Relaxed structures from a DFT study of Mo substituting for Cu at the Σ5 (310)[001] symmetric tilt grain boundary in θ-CuAl2

They can include metastable forms and reference structures, such as a clean host or a free molecule. Learned potentials proposed many of the starting structures, and made any amorphous part.

A periodic cell (Al112Cu55Mo), relaxed in r2SCAN with the first 28 atoms held:
168
Lattice="9.5995 0 0 -2.3999 9.4891 0 0 0 26.7024" pbc="T T T"
Cu 1.197 1.057 0
Cu 3.603 1.057 0
Cu 5.996 1.057 0
Cu 8.403 1.057 0
Al 0 3.394 0
Al 4.8 3.394 0
Al 2.4 5.23 0
Al 7.2 5.23 0
Al 0 6.384 0
Al 4.8 6.384 0
Al 2.4 8.301 0
Al 7.2 8.301 0
Al 0 8.804 1.514
Al 4.8 8.804 1.514
Al 2.4 2.554 1.641
Al 7.2 2.554 1.641
Cu -1.173 4.744 1.987
Cu 1.174 4.744 1.987
Cu 3.627 4.744 1.987
Cu 5.973 4.744 1.987
Cu -1.173 4.744 24.716
Cu 1.174 4.744 24.716
Cu 3.627 4.744 24.716
Cu 5.973 4.744 24.716
Al 2.4 2.554 25.062
Al 7.2 2.554 25.062
Al 0 8.804 25.188
Al 4.8 8.804 25.188
Al -0.003 0.719 2.242
Al 4.795 0.723 2.244
Al 2.392 6.943 2.271
Al 7.193 6.944 2.27
Al -0.021 3.1 3.512
Al 4.789 3.109 3.52
Al -0.011 6.295 3.614
Al 4.796 6.296 3.613
Cu -1.208 8.546 3.794
Cu 3.591 8.549 3.787
Cu 1.181 8.556 3.784
Cu 5.982 8.553 3.785
Al 2.382 1.293 4.065
Al 7.185 1.289 4.076
Al 2.384 4.475 4.21
Al 7.188 4.479 4.215
Al 2.365 6.917 5.359
Al 7.166 6.911 5.37
Al -0.017 0.571 5.462
Al 4.778 0.568 5.466
Cu 1.171 2.804 5.714
Cu 3.574 2.797 5.732
Cu 5.975 2.806 5.74
Cu 8.368 2.804 5.742
Al -0.048 5.044 5.984
Al 4.769 5.04 5.986
Al 4.774 8.254 6.044
Al -0.035 8.256 6.052
Al 2.362 1.164 7.293
Al 7.159 1.155 7.277
Al 2.357 4.4 7.283
Al 7.152 4.351 7.382
Cu -1.263 6.589 7.618
Cu 1.155 6.61 7.58
Cu 3.567 6.608 7.585
Cu 5.949 6.602 7.604
Al 2.361 8.836 7.87
Al 7.151 8.841 7.878
Al -0.03 2.502 7.952
Al 4.759 2.504 7.974
Al -0.06 4.961 9.138
Al 4.748 4.951 9.179
Al -0.05 8.049 9.18
Al 4.75 8.114 9.248
Cu 5.962 0.86 9.521
Cu 8.329 0.89 9.516
Cu 1.15 0.844 9.564
Cu 3.551 0.85 9.571
Al 2.376 3.184 9.615
Al 7.124 3.181 9.759
Al 2.398 6.26 9.775
Al 7.106 6.25 9.853
Al -0.104 2.549 10.922
Al 4.829 2.457 11.029
Al 6.961 8.656 11.039
Al 2.544 8.612 11.065
Cu 1.218 4.731 11.274
Cu 5.898 4.703 11.455
Cu 8.308 4.679 11.47
Al -0.038 9.259 11.475
Al 4.753 6.927 11.788
Al 7.117 0.79 11.857
Al 3.527 4.532 11.915
Al -0.014 6.715 11.876
Mo 2.277 2.187 12.072
Al -0.007 1.164 13.294
Al 6.997 3.251 13.325
Al 0.251 3.895 13.312
Al 7.091 6.101 13.325
Cu 5.941 8.514 13.335
Al 4.616 1.222 13.351
Cu -1.29 8.334 13.385
Cu 1.167 8.381 13.409
Cu 3.547 8.526 13.372
Al 2.378 6.229 13.626
Al 2.712 3.253 14.247
Al 2.324 0.583 14.853
Al 7.154 0.743 14.883
Al 4.852 7.042 15.02
Al -0.071 6.955 15.082
Cu 8.385 4.717 15.209
Cu 6.027 4.787 15.245
Cu 1.202 4.819 15.426
Cu 3.656 4.959 15.484
Al 2.369 8.839 15.613
Al 7.13 8.809 15.613
Al -0.026 2.55 15.674
Al 4.907 2.623 15.658
Al 7.214 6.386 16.849
Al 2.372 6.475 16.927
Al 2.407 3.251 17.04
Al 7.217 3.255 16.95
Cu 1.194 0.953 17.132
Cu 3.581 0.99 17.125
Cu 5.991 0.98 17.169
Cu 8.373 0.972 17.171
Al -0.005 8.227 17.461
Al 4.789 8.24 17.454
Al -0.019 5.048 17.576
Al 4.84 5.047 17.61
Al -0.003 2.592 18.727
Al 4.794 2.593 18.735
Al 2.383 8.944 18.824
Al 7.191 8.93 18.822
Cu -1.203 6.689 19.091
Cu 1.193 6.703 19.127
Cu 3.598 6.717 19.122
Cu 5.997 6.709 19.087
Al 7.194 4.447 19.34
Al 2.398 1.232 19.4
Al 7.187 1.234 19.414
Al 2.4 4.476 19.4
Al -0.013 5.112 20.712
Al 4.805 5.113 20.702
Al -0.002 8.327 20.656
Al 4.803 8.333 20.664
Cu 1.197 2.858 20.962
Cu 3.598 2.861 20.963
Cu 6.005 2.869 20.972
Cu 8.396 2.864 20.959
Al 0.002 0.619 21.243
Al 4.802 0.631 21.252
Al 2.395 6.972 21.343
Al 7.197 6.958 21.325
Al 2.401 4.517 22.488
Al 7.204 4.523 22.492
Al 2.398 1.329 22.622
Al 7.204 1.328 22.62
Cu -1.193 8.58 22.913
Cu 1.198 8.584 22.921
Cu 3.608 8.583 22.918
Cu 5.998 8.581 22.921
Al 0.001 6.319 23.1
Al 4.806 6.32 23.096
Al -0.003 3.129 23.178
Al 4.803 3.127 23.18
Al 2.403 6.954 24.429
Al 7.203 6.954 24.43
Al 0.002 0.743 24.458
Al 4.803 0.742 24.461

A periodic cell (Al112Cu55Mo), relaxed in r2SCAN with the first 28 atoms held:
168
Lattice="9.5995 0 0 -2.3999 9.4891 0 0 0 26.7024" pbc="T T T"
Cu 1.197 1.057 0
Cu 3.603 1.057 0
Cu 5.996 1.057 0
Cu 8.403 1.057 0
Al 0 3.394 0
Al 4.8 3.394 0
Al 2.4 5.23 0
Al 7.2 5.23 0
Al 0 6.384 0
Al 4.8 6.384 0
Al 2.4 8.301 0
Al 7.2 8.301 0
Al 0 8.804 1.514
Al 4.8 8.804 1.514
Al 2.4 2.554 1.641
Al 7.2 2.554 1.641
Cu -1.173 4.744 1.987
Cu 1.174 4.744 1.987
Cu 3.627 4.744 1.987
Cu 5.973 4.744 1.987
Cu -1.173 4.744 24.716
Cu 1.174 4.744 24.716
Cu 3.627 4.744 24.716
Cu 5.973 4.744 24.716
Al 2.4 2.554 25.062
Al 7.2 2.554 25.062
Al 0 8.804 25.188
Al 4.8 8.804 25.188
Al 0.001 0.73 2.242
Al 4.801 0.729 2.242
Al 2.396 6.946 2.269
Al 7.199 6.944 2.272
Al -0.005 3.114 3.508
Al 4.796 3.118 3.515
Al -0.002 6.302 3.614
Al 4.795 6.306 3.603
Cu -1.2 8.561 3.777
Cu 1.19 8.562 3.783
Cu 3.599 8.562 3.78
Cu 5.991 8.564 3.783
Al 2.395 1.304 4.072
Al 7.188 1.307 4.071
Al 2.395 4.497 4.209
Al 7.195 4.495 4.208
Al -0.008 0.598 5.446
Al 4.786 0.599 5.444
Al 2.381 6.935 5.367
Al 7.198 6.936 5.361
Cu 1.189 2.83 5.726
Cu 3.584 2.83 5.722
Cu 5.986 2.836 5.739
Cu 8.385 2.832 5.716
Al -0.01 5.074 5.996
Al 4.777 5.071 5.98
Al -0.012 8.284 6.04
Al 4.785 8.284 6.031
Al 2.382 1.195 7.284
Al 7.174 1.21 7.276
Al 2.373 4.397 7.343
Al 7.184 4.409 7.34
Cu -1.209 6.649 7.606
Cu 3.569 6.631 7.581
Cu 5.987 6.641 7.574
Cu 1.178 6.652 7.626
Al 2.337 8.905 7.847
Al -0.013 2.545 7.946
Al 7.213 8.893 7.851
Al 4.769 2.551 7.973
Al 4.764 8.297 8.999
Al -0.001 4.951 9.136
Al 4.784 4.996 9.139
Al -0.036 8.175 9.284
Cu 3.567 0.93 9.54
Cu 8.374 0.941 9.512
Cu 1.181 0.911 9.552
Cu 5.974 0.929 9.562
Al 2.401 3.182 9.741
Al 7.182 3.168 9.729
Al 2.377 6.335 9.839
Al 7.221 6.305 9.805
Al -0.019 2.484 11.039
Al 4.778 2.514 11.124
Al 7.177 8.741 11.069
Al 2.32 8.767 11.075
Al 4.748 7.077 11.296
Cu 1.218 4.662 11.396
Cu 3.587 4.742 11.394
Cu 6.012 4.69 11.367
Cu 8.384 4.691 11.369
Al 0.013 6.889 11.65
Al 7.188 0.596 11.83
Al 2.389 0.718 11.837
Mo 5.949 8.2 13.347
Al -0.094 1.095 13.354
Al 4.77 1.097 13.355
Al 2.739 3.219 13.355
Al 6.824 3.188 13.352
Al -0.026 3.868 13.355
Al 4.844 5.505 13.352
Al 2.171 6.014 13.355
Al 7.468 5.984 13.36
Cu 3.478 8.29 13.355
Cu -1.161 8.407 13.358
Cu 1.16 8.384 13.353
Al 7.188 0.593 14.876
Al 2.388 0.712 14.873
Al 0.012 6.887 15.058
Cu 1.216 4.659 15.313
Cu 3.585 4.742 15.311
Cu 6.011 4.687 15.337
Cu 8.384 4.692 15.341
Al 4.747 7.08 15.402
Al 4.777 2.515 15.585
Al 7.169 8.732 15.641
Al 2.32 8.761 15.633
Al -0.022 2.484 15.669
Al 2.377 6.331 16.869
Al 7.212 6.3 16.907
Al 2.401 3.178 16.966
Al 7.175 3.165 16.978
Cu 5.973 0.924 17.142
Cu 1.179 0.907 17.152
Cu 3.566 0.927 17.166
Cu 8.372 0.938 17.195
Al -0.035 8.173 17.425
Al -0.005 4.949 17.575
Al 4.782 4.993 17.566
Al 4.765 8.29 17.701
Al 4.771 2.55 18.731
Al -0.016 2.542 18.758
Al 2.337 8.901 18.858
Al 7.209 8.887 18.854
Cu -1.212 6.646 19.103
Cu 1.176 6.648 19.08
Cu 3.567 6.63 19.126
Cu 5.984 6.637 19.135
Al 2.382 1.193 19.42
Al 7.171 1.206 19.429
Al 2.376 4.395 19.36
Al 7.185 4.406 19.364
Al -0.014 5.071 20.709
Al 4.775 5.068 20.726
Al -0.012 8.28 20.663
Al 4.784 8.281 20.675
Cu 1.188 2.827 20.977
Cu 3.583 2.828 20.981
Cu 5.985 2.834 20.965
Cu 8.385 2.828 20.986
Al -0.006 0.598 21.259
Al 4.788 0.599 21.259
Al 2.377 6.932 21.339
Al 7.196 6.932 21.346
Al 2.393 4.494 22.491
Al 7.197 4.492 22.495
Al 2.389 1.304 22.632
Al 7.186 1.304 22.632
Cu -1.199 8.56 22.925
Cu 1.191 8.563 22.921
Cu 3.6 8.561 22.922
Cu 5.992 8.562 22.923
Al 0.001 6.302 23.086
Al 4.8 6.306 23.099
Al -0.007 3.114 23.194
Al 4.795 3.118 23.187
Al 2.393 6.946 24.435
Al 7.199 6.944 24.432
Al 0.003 0.727 24.461
Al 4.802 0.73 24.461

A periodic cell (Al112Cu55Mo), relaxed in r2SCAN with the first 28 atoms held:
168
Lattice="9.5995 0 0 -2.3999 9.4891 0 0 0 26.7024" pbc="T T T"
Cu 1.197 1.057 0
Cu 3.603 1.057 0
Cu 5.996 1.057 0
Cu 8.403 1.057 0
Al 0 3.394 0
Al 4.8 3.394 0
Al 2.4 5.23 0
Al 7.2 5.23 0
Al 0 6.384 0
Al 4.8 6.384 0
Al 2.4 8.301 0
Al 7.2 8.301 0
Al 0 8.804 1.514
Al 4.8 8.804 1.514
Al 2.4 2.554 1.641
Al 7.2 2.554 1.641
Cu -1.173 4.744 1.987
Cu 1.174 4.744 1.987
Cu 3.627 4.744 1.987
Cu 5.973 4.744 1.987
Cu -1.173 4.744 24.716
Cu 1.174 4.744 24.716
Cu 3.627 4.744 24.716
Cu 5.973 4.744 24.716
Al 2.4 2.554 25.062
Al 7.2 2.554 25.062
Al 0 8.804 25.188
Al 4.8 8.804 25.188
Al 0.011 0.73 2.243
Al 4.808 0.735 2.244
Al 7.219 6.948 2.273
Al 2.416 6.951 2.271
Al 0.018 3.116 3.515
Al 4.83 3.12 3.521
Al 0.01 6.305 3.61
Al 4.816 6.309 3.608
Cu -1.167 8.57 3.792
Cu 1.223 8.561 3.791
Cu 3.633 8.575 3.789
Cu 6.025 8.561 3.78
Al 2.447 1.311 4.067
Al 7.248 1.311 4.081
Al 2.428 4.493 4.204
Al 7.23 4.495 4.215
Al 2.461 6.94 5.36
Al 7.261 6.941 5.379
Al 0.041 0.595 5.459
Al 4.841 0.593 5.468
Cu 1.254 2.821 5.709
Cu 3.662 2.828 5.731
Cu 6.057 2.826 5.745
Cu 8.457 2.841 5.753
Al 0.046 5.088 5.984
Al 4.893 5.088 5.977
Al 4.873 8.293 6.042
Al 0.062 8.294 6.052
Al 2.461 4.486 7.192
Al 2.496 1.215 7.314
Al 7.305 1.192 7.298
Al 7.262 4.419 7.352
Cu -1.091 6.63 7.634
Cu 1.286 6.687 7.593
Cu 3.703 6.659 7.584
Cu 6.098 6.665 7.606
Al 2.5 8.895 7.903
Al 7.294 8.875 7.881
Al 0.109 2.577 7.977
Al 4.901 2.58 7.991
Al 4.907 5.035 9.187
Al 0.226 4.992 9.267
Al 4.89 8.123 9.319
Al 0.093 8.16 9.271
Cu 1.291 0.866 9.528
Cu 6.128 0.886 9.52
Al 2.514 3.295 9.517
Cu 8.505 0.95 9.579
Cu 3.692 0.977 9.603
Al 7.405 3.219 9.7
Al 2.502 6.342 9.76
Al 7.298 6.35 9.828
Al 5.141 2.596 10.95
Al 0.219 2.549 11.114
Al 2.484 8.718 11.068
Al 7.064 8.693 11.1
Cu -1.122 4.746 11.347
Cu 6.083 4.791 11.407
Mo 1.725 4.701 11.636
Al 2.311 0.115 11.699
Cu 2.924 2.4 11.725
Al 4.445 6.736 11.729
Al 0.149 6.83 11.766
Al 7.158 0.765 11.875
Al 4.288 4.291 13.007
Al 4.543 1.183 13.258
Al 6.922 3.18 13.343
Cu 5.847 8.396 13.32
Al -0.096 1.108 13.368
Al -0.121 4.243 13.386
Al 7.073 6.084 13.355
Cu -1.352 8.316 13.375
Cu 3.474 8.495 13.356
Cu 1.078 8.408 13.486
Al 2.242 6.243 13.697
Al 2.132 2.987 13.956
Al 7.062 0.719 14.849
Al 2.255 0.525 14.979
Al 4.677 6.935 15.001
Al -0.209 6.913 15.098
Cu 5.83 4.7 15.18
Cu 8.192 4.697 15.338
Cu 3.453 4.731 15.361
Cu 1.047 4.746 15.463
Al 4.656 2.507 15.556
Al 7.039 8.728 15.619
Al 2.316 8.769 15.625
Al -0.137 2.517 15.664
Al 7.022 3.192 16.946
Al 7.058 6.324 16.86
Al 2.298 6.379 16.886
Al 2.289 3.146 16.99
Cu 5.893 0.933 17.14
Cu 1.083 0.898 17.192
Cu 3.493 0.924 17.186
Cu 8.271 0.922 17.151
Al 4.688 8.172 17.429
Al 4.691 4.979 17.547
Al -0.094 8.181 17.483
Al -0.163 4.981 17.622
Al -0.091 2.531 18.749
Al 4.718 2.557 18.741
Al 2.311 8.887 18.831
Al 7.089 8.875 18.83
Cu 1.111 6.641 19.109
Cu 5.903 6.643 19.076
Cu -1.295 6.654 19.109
Cu 3.51 6.652 19.099
Al 7.116 4.399 19.348
Al 2.316 1.184 19.434
Al 7.101 1.191 19.416
Al 2.33 4.408 19.364
Al -0.08 5.071 20.712
Al 4.73 5.072 20.7
Al -0.061 8.275 20.667
Al 4.739 8.281 20.653
Cu 1.141 2.837 20.974
Cu 3.54 2.824 20.977
Cu 5.942 2.836 20.973
Cu 8.338 2.819 20.977
Al -0.04 0.59 21.241
Al 4.756 0.594 21.242
Al 2.34 6.934 21.337
Al 7.132 6.928 21.329
Al 2.37 4.494 22.491
Al 7.17 4.495 22.49
Al 2.355 1.303 22.627
Al 7.153 1.304 22.629
Cu -1.225 8.555 22.92
Cu 1.168 8.568 22.922
Cu 3.576 8.555 22.917
Cu 5.967 8.566 22.913
Al -0.013 6.305 23.091
Al 4.788 6.301 23.085
Al -0.029 3.116 23.189
Al 4.77 3.114 23.19
Al 2.385 6.946 24.431
Al 7.181 6.946 24.431
Al -0.006 0.728 24.459
Al 4.795 0.727 24.462

A periodic cell (Al112Cu55Mo), relaxed in r2SCAN with the first 28 atoms held:
168
Lattice="9.5995 0 0 -2.3999 9.4891 0 0 0 26.7024" pbc="T T T"
Cu 1.197 1.057 0
Cu 3.603 1.057 0
Cu 5.996 1.057 0
Cu 8.403 1.057 0
Al 0 3.394 0
Al 4.8 3.394 0
Al 2.4 5.23 0
Al 7.2 5.23 0
Al 0 6.384 0
Al 4.8 6.384 0
Al 2.4 8.301 0
Al 7.2 8.301 0
Al 0 8.804 1.514
Al 4.8 8.804 1.514
Al 2.4 2.554 1.641
Al 7.2 2.554 1.641
Cu -1.173 4.744 1.987
Cu 1.174 4.744 1.987
Cu 3.627 4.744 1.987
Cu 5.973 4.744 1.987
Cu -1.173 4.744 24.716
Cu 1.174 4.744 24.716
Cu 3.627 4.744 24.716
Cu 5.973 4.744 24.716
Al 2.4 2.554 25.062
Al 7.2 2.554 25.062
Al 0 8.804 25.188
Al 4.8 8.804 25.188
Al -0.009 0.726 2.241
Al 4.796 0.729 2.245
Al 2.386 6.946 2.268
Al 7.178 6.944 2.272
Al -0.029 3.111 3.51
Al 4.779 3.114 3.515
Al -0.019 6.304 3.609
Al 4.783 6.295 3.616
Cu 3.577 8.548 3.791
Cu -1.226 8.553 3.774
Cu 1.169 8.561 3.782
Cu 5.965 8.562 3.795
Al 2.367 1.299 4.063
Al 7.165 1.303 4.07
Al 2.378 4.489 4.213
Al 7.175 4.486 4.209
Al -0.038 0.588 5.446
Al 2.325 6.93 5.383
Al 7.112 6.926 5.369
Al 4.765 0.585 5.455
Cu 1.151 2.818 5.709
Cu 3.553 2.815 5.727
Cu 5.949 2.832 5.744
Cu 8.344 2.813 5.726
Al -0.095 5.07 5.975
Al 4.701 5.081 5.996
Al -0.078 8.275 6.031
Al 4.71 8.268 6.063
Al 2.338 1.185 7.277
Al 7.119 1.175 7.29
Al 2.305 4.408 7.301
Al 7.088 4.411 7.335
Cu 1.08 6.639 7.603
Cu 5.849 6.624 7.634
Cu -1.346 6.686 7.584
Cu 3.476 6.638 7.65
Al -0.061 2.477 7.938
Al 2.31 8.866 7.874
Al 7.075 8.883 7.871
Al 4.726 2.574 7.979
Al -0.276 4.956 8.936
Al -0.112 8.152 9.248
Al 4.539 4.96 9.302
Al 4.691 8.152 9.334
Cu 1.123 0.899 9.541
Cu 3.511 0.87 9.512
Cu 5.922 0.93 9.547
Cu 8.31 0.895 9.554
Al 2.311 3.143 9.654
Al 7.086 3.183 9.726
Al 7.029 6.338 9.831
Al 2.303 6.427 9.89
Cu 0.88 4.792 10.961
Al -0.119 2.514 11.07
Al 4.696 2.5 11.054
Al 7.169 8.726 11.081
Al 2.341 8.852 11.145
Cu 5.883 4.739 11.384
Cu 8.199 4.728 11.431
Mo 3.182 4.541 11.739
Al -0.074 6.974 11.709
Al 7.174 0.723 11.842
Al 2.356 0.848 11.839
Al 4.56 6.832 11.784
Al 0.306 4.423 13.223
Al 0.012 1.18 13.339
Cu 5.996 8.411 13.307
Cu -1.219 8.456 13.345
Cu 1.188 8.5 13.345
Al 4.843 1.205 13.433
Al 7.485 3.133 13.43
Al 4.968 4.016 13.446
Al 7.187 6.106 13.385
Cu 3.615 8.525 13.406
Al 2.46 6.298 13.616
Al 2.511 3.008 13.857
Al 2.406 0.585 14.944
Al 7.262 0.702 14.899
Al 0.008 6.956 14.97
Al 4.889 6.992 15.048
Cu -1.135 4.743 15.267
Cu 1.277 4.777 15.409
Cu 3.665 4.797 15.383
Cu 6.106 4.787 15.389
Al 0.056 2.55 15.598
Al 2.419 8.776 15.623
Al 7.196 8.781 15.6
Al 4.847 2.577 15.737
Al 2.452 6.411 16.888
Al 7.264 6.39 16.879
Al 2.437 3.175 16.973
Al 7.283 3.218 16.977
Cu 1.234 0.925 17.168
Cu 3.629 0.922 17.189
Cu 6.045 0.957 17.164
Cu 8.435 0.95 17.164
Al 0.041 8.175 17.431
Al 4.832 8.215 17.466
Al 0.037 5.01 17.582
Al 4.879 5.017 17.612
Al 0.034 2.568 18.742
Al 4.836 2.568 18.751
Al 2.431 8.905 18.837
Al 7.231 8.908 18.831
Cu -1.163 6.672 19.095
Cu 1.234 6.668 19.105
Cu 3.636 6.673 19.099
Cu 6.038 6.683 19.114
Al 2.426 1.201 19.427
Al 7.235 1.215 19.422
Al 2.432 4.424 19.354
Al 7.236 4.428 19.365
Al 0.026 5.088 20.706
Al 4.828 5.09 20.708
Al 0.028 8.296 20.665
Al 4.828 8.305 20.663
Cu 1.229 2.841 20.974
Cu 3.626 2.844 20.968
Cu 6.03 2.843 20.984
Cu 8.425 2.849 20.974
Al 0.023 0.608 21.249
Al 4.827 0.607 21.25
Al 2.424 6.946 21.335
Al 7.225 6.942 21.336
Al 2.42 4.503 22.491
Al 7.217 4.507 22.494
Al 2.425 1.313 22.625
Al 7.227 1.313 22.628
Cu -1.178 8.571 22.915
Cu 1.215 8.566 22.924
Cu 3.624 8.571 22.917
Cu 6.015 8.567 22.925
Al 0.009 6.31 23.093
Al 4.814 6.31 23.093
Al 0.014 3.121 23.187
Al 4.814 3.12 23.188
Al 7.213 6.949 24.432
Al 2.411 6.951 24.432
Al 0.008 0.733 24.461
Al 4.808 0.731 24.46

A periodic cell (Al112Cu55Mo), relaxed in r2SCAN with the first 28 atoms held:
168
Lattice="9.5995 0 0 -2.3999 9.4891 0 0 0 26.7024" pbc="T T T"
Cu 1.197 1.057 0
Cu 3.603 1.057 0
Cu 5.996 1.057 0
Cu 8.403 1.057 0
Al 0 3.394 0
Al 4.8 3.394 0
Al 2.4 5.23 0
Al 7.2 5.23 0
Al 0 6.384 0
Al 4.8 6.384 0
Al 2.4 8.301 0
Al 7.2 8.301 0
Al 0 8.804 1.514
Al 4.8 8.804 1.514
Al 2.4 2.554 1.641
Al 7.2 2.554 1.641
Cu -1.173 4.744 1.987
Cu 1.174 4.744 1.987
Cu 3.627 4.744 1.987
Cu 5.973 4.744 1.987
Cu -1.173 4.744 24.716
Cu 1.174 4.744 24.716
Cu 3.627 4.744 24.716
Cu 5.973 4.744 24.716
Al 2.4 2.554 25.062
Al 7.2 2.554 25.062
Al 0 8.804 25.188
Al 4.8 8.804 25.188
Al 0.001 0.729 2.244
Al 4.801 0.727 2.242
Al 2.397 6.945 2.269
Al 7.199 6.944 2.273
Al -0.003 3.114 3.508
Al 4.797 3.115 3.511
Al -0.002 6.301 3.615
Al 4.795 6.304 3.608
Cu -1.201 8.559 3.781
Cu 1.19 8.559 3.784
Cu 3.6 8.56 3.782
Cu 5.991 8.562 3.787
Al 2.396 1.303 4.07
Al 7.192 1.305 4.071
Al 2.397 4.499 4.21
Al 7.195 4.496 4.207
Al 4.789 0.599 5.444
Al 2.385 6.936 5.374
Al 7.19 6.933 5.367
Al -0.007 0.595 5.454
Cu 1.19 2.83 5.725
Cu 3.587 2.828 5.717
Cu 5.988 2.835 5.731
Cu 8.387 2.831 5.714
Al -0.012 5.076 5.996
Al 4.777 5.074 5.987
Al -0.012 8.282 6.04
Al 4.782 8.283 6.045
Al 2.381 1.192 7.277
Al 7.182 1.202 7.273
Al 2.375 4.409 7.331
Al 7.182 4.411 7.335
Cu 3.572 6.645 7.602
Cu 5.979 6.65 7.592
Cu -1.214 6.651 7.604
Cu 1.176 6.66 7.622
Al -0.013 2.552 7.943
Al 2.372 8.896 7.852
Al 7.187 8.886 7.874
Al 4.78 2.545 7.959
Al -0.012 4.969 9.127
Al 4.779 4.992 9.124
Al 4.765 8.19 9.208
Al -0.033 8.183 9.281
Cu 1.186 0.922 9.541
Cu 3.579 0.929 9.518
Cu 5.99 0.906 9.542
Cu 8.379 0.937 9.506
Al 2.389 3.179 9.707
Al 7.188 3.158 9.716
Al 7.197 6.331 9.806
Al 2.387 6.365 9.842
Al -0.006 2.537 11.028
Al 4.779 2.491 11.094
Al 2.375 8.772 11.084
Al 7.181 8.761 11.056
Cu 3.554 4.715 11.336
Cu 6.013 4.665 11.328
Cu 1.208 4.708 11.369
Cu 8.363 4.74 11.362
Al 4.801 6.905 11.629
Al 0.018 6.912 11.682
Al 2.42 0.678 11.798
Al 7.209 0.705 11.818
Al 4.773 1.147 13.354
Al 0.01 1.229 13.353
Al 2.458 3.079 13.353
Al 7.063 3.147 13.36
Al -0.031 4.097 13.354
Al 4.76 4.484 13.354
Al 2.335 6.033 13.355
Al 7.205 6.051 13.357
Cu -1.129 8.423 13.357
Cu 1.202 8.39 13.353
Cu 3.53 8.378 13.353
Mo 6.007 8.422 13.35
Al 2.419 0.675 14.91
Al 7.207 0.701 14.888
Al 0.017 6.909 15.025
Al 4.799 6.907 15.072
Cu 1.205 4.706 15.339
Cu 8.361 4.742 15.345
Cu 3.551 4.717 15.369
Cu 6.011 4.668 15.379
Al 4.778 2.495 15.614
Al 2.373 8.767 15.623
Al -0.01 2.538 15.681
Al 7.175 8.755 15.654
Al 7.189 6.327 16.905
Al 2.384 6.362 16.865
Al 2.387 3.178 17.001
Al 7.181 3.156 16.991
Cu 1.183 0.92 17.163
Cu 3.577 0.927 17.186
Cu 5.988 0.903 17.16
Cu 8.376 0.935 17.202
Al -0.032 8.182 17.426
Al 4.764 8.186 17.493
Al -0.017 4.968 17.582
Al 4.776 4.99 17.582
Al 4.779 2.546 18.744
Al -0.017 2.551 18.761
Al 7.183 8.883 18.832
Al 2.369 8.894 18.852
Cu 3.57 6.645 19.104
Cu 5.975 6.647 19.116
Cu -1.217 6.651 19.104
Cu 1.173 6.658 19.083
Al 2.381 1.192 19.427
Al 7.178 1.199 19.433
Al 2.375 4.409 19.374
Al 7.182 4.41 19.368
Al -0.017 5.074 20.708
Al 4.773 5.073 20.719
Al -0.014 8.28 20.663
Al 4.782 8.281 20.663
Cu 1.188 2.829 20.978
Cu 3.584 2.828 20.986
Cu 5.986 2.835 20.971
Cu 8.384 2.829 20.988
Al -0.007 0.596 21.252
Al 4.79 0.6 21.261
Al 2.381 6.933 21.333
Al 7.188 6.93 21.339
Al 2.393 4.497 22.491
Al 7.196 4.493 22.496
Al 2.389 1.304 22.635
Al 7.188 1.304 22.633
Cu -1.2 8.559 22.922
Cu 1.19 8.561 22.92
Cu 3.6 8.56 22.92
Cu 5.991 8.562 22.918
Al 0.001 6.301 23.085
Al 4.799 6.305 23.093
Al -0.007 3.115 23.194
Al 4.795 3.115 23.191
Al 2.395 6.946 24.433
Al 7.197 6.944 24.431
Al 0.002 0.727 24.459
Al 4.801 0.729 24.46
